Crystal	Symmetry	System	Method	Remark	Result
kesterite-type copper zinc germanium selenide	-	-4.5% biaxial strain parallel to (100), zero out-of-plane strain	CHGNet 0.3.0 (machine-learned potential)	-	strain energy per atom 33.91 meV per atom; average in-plane stress (tensile positive) -6.425 GPa
cubic SrTiO3	Pm-3m	+1.6% uniaxial strain along [111], other dimensions held	PBE	-	strain energy per atom 2.854 meV per atom; applied uniaxial stress (σ > 0 for tension) 4.894 GPa
TiSiO4	C2/m	-1.5% uniaxial strain along [010]	PBEsol	-	strain energy per atom 2.081 meV per atom; applied uniaxial stress (σ > 0 for tension) -4.096 GPa
AlInAsSb	Pmm2	(001) biaxial strain, ε = -1%	PBE	-	strain energy per atom 1.614 meV per atom; average in-plane stress (tensile positive) -0.779 GPa
potassium tantalate (KTaO₃)	Pm3̄m	(001) biaxial strain, ε = +2%	PBE	-	strain energy per atom 13.61 meV per atom; average in-plane stress (tensile positive) 8.248 GPa
GeSiO4	I-4	-3% uniaxial strain along [100], other dimensions held	PBE	-	strain energy per atom 3.696 meV per atom; applied uniaxial stress (σ > 0 for tension) -2.074 GPa
zirconium rhodium aluminum antimonide Zr₂Rh₄AlSb	R3̄m	(0001) biaxial strain, ε = +2%	MACE-MPA-0 (machine-learned potential)	-	strain energy per atom 11.15 meV per atom; average in-plane stress (tensile positive) 5.223 GPa
Cs3Bi2Br9	P-3m1	+4.5% uniaxial strain along [1-100]	r2SCAN	-	strain energy per atom 3.280 meV per atom; applied uniaxial stress (σ > 0 for tension) 0.554 GPa
AgBiCl4	-	sheet, +2% uniaxial strain along a shortest lattice vector	PET-OMat-S (machine-learned potential)	-	strain energy per atom 1.473 meV per atom; in-plane uniaxial stress (+ tensile, − compressive) 0.462 N/m
Cd6S3Se2Te	Cm	+1% uniaxial strain along [100]	LDA	-	strain energy per atom 0.342 meV per atom; applied uniaxial stress (σ > 0 for tension) 0.483 GPa
tungsten vanadium carbide WVC₂	Pmm2	(001) biaxial strain, ε = +2%	MACE-MPA-0 (machine-learned potential)	-	strain energy per atom 17.93 meV per atom; average in-plane stress (tensile positive) 14.26 GPa
barium titanium tantalum oxide Ba₂TiTaO₆	P4/mmm	+1% biaxial strain parallel to (001), zero out-of-plane strain	MACE-MPA-0 (machine-learned potential)	-	strain energy per atom 3.239 meV per atom; average in-plane stress (tensile positive) 3.664 GPa
cadmium titanium tin oxide Cd₂TiSnO₆	R3	(0001) biaxial strain, ε = -2%	PET-OMAD-S (machine-learned potential)	-	strain energy per atom 9.109 meV per atom; average in-plane stress (tensile positive) -5.963 GPa
carbon (C)	-	2D sheet, biaxial strain ε_∥ = +2.4%	GFN1-xTB (tight binding)	-	strain energy per atom 42.25 meV per atom; mean normal membrane stress (tension positive) 10.19 N/m
β-manganese monoboride	-	(001) biaxial strain, ε = +1.5%	SevenNet-0 (machine-learned potential)	-	strain energy per atom 3.225 meV per atom; average in-plane stress (tensile positive) 4.057 GPa
indium gallium nitride In₂Ga₃N₅	C2	[010] axis strained by -3%, remaining dimensions unchanged	PET-MAD-S 1.6+D3(BJ) (machine-learned potential)	-	strain energy per atom 8.447 meV per atom; applied uniaxial stress (σ > 0 for tension) -7.148 GPa
Al3V3N8	P-6	+1.6% uniaxial strain along [1-100], other dimensions held	MACE-MPA-0 (machine-learned potential)	-	strain energy per atom 1.886 meV per atom; applied uniaxial stress (σ > 0 for tension) 2.975 GPa
Al₃P₂As	Imm2	[001] axis strained by -2.25%, remaining dimensions unchanged	PET-OMat-S (machine-learned potential)	-	strain energy per atom 3.981 meV per atom; applied uniaxial stress (σ > 0 for tension) -2.643 GPa
LaPb2TaO6	C2/m	-1.5% biaxial strain in the (001) plane	MACE-MPA-0 (machine-learned potential)	-	strain energy per atom 3.241 meV per atom; average in-plane stress (tensile positive) -2.245 GPa
hafnium vanadium oxide HfVO₄	Cmmm	(001) biaxial strain, ε = +1.5%	PBEsol	doubtful	strain energy per atom 5.004 meV per atom
In2Al3As4Sb	R3m	-0.8% uniaxial strain along [11-20]	PBEsol	-	strain energy per atom 0.449 meV per atom; applied uniaxial stress (σ > 0 for tension) -0.680 GPa
zirconia (ZrO₂)	P4₂/nmc	uniaxially strained by -0.75% along [110]	PET-OMAD-S (machine-learned potential)	-	strain energy per atom 0.789 meV per atom; applied uniaxial stress (σ > 0 for tension) -3.052 GPa
GeSb2SeTe3	-	sheet, -1.5% biaxial strain in its plane	PET-MAD-S 1.6 (machine-learned potential)	-	strain energy per atom 2.387 meV per atom; mean normal membrane stress (tension positive) -1.209 N/m
NbTi3Si2Ge2	Pmmm	+2% uniaxial strain along [001]	PET-OMAD-S (machine-learned potential)	-	strain energy per atom 2.803 meV per atom; applied uniaxial stress (σ > 0 for tension) 2.979 GPa